{"formula": "ZrS", "sg": "P4/nmm", "xc": "vdW-DF3-opt2", "DOS within ~0.2 eV of EF [states/eV per atom]": 0.684, "Fermi velocity averaged over the Fermi surface [10⁵ m/s]": 4.799}